Crystal; System; Theory; Remark; Mean length of the stretching bonds [Å]; Cartesian force constant between the bond's two atoms (along the bond) [eV/Å²]; Share of the named motion in the band [%]
SiO2(101) (α-cristobalite, 4.9 single silanols/nm²); "band of the Si-O stretch of OH bonded to Si (mixed with the motion of the slab's own bonds; 4 modes per cell) at the reacting site after the step O-HfCl3* + glycol → O-HfCl2(OCH2CH2OH)* + HCl (earlier: HfCl4 binds at O-H and loses Cl as HCl), 1.6 nm² surface cell"; r²SCAN+rVV10; the product may have lower forms; 1.619; 27.9; 76